First-principles data

formula, space group, case, method, remark, result
Sr2BrCl2I, P-6m2, -, r2SCAN meta-GGA, -, hole effective mass m_h* harmonically averaged over directions 2.196 mₑ
Ga6Te4SeS, Cm, -, r2SCAN+D3(BJ), -, hole effective mass m_h* harmonically averaged over directions 0.459 mₑ; ΔE_mix vs. C2/m Ga3Te2Se and C2/m Ga3Te2S 0.523 meV/atom
2H-tin disulfide, P-3m1, "two-dimensional structure, 1L", revPBE+D3(BJ), -, hole effective mass m_h* harmonically averaged over directions 0.444 mₑ
Cs2AgGaCl6, P-3m1, -, DFT (PBE), doubtful, hole effective mass m_h* harmonically averaged over directions 4.806 mₑ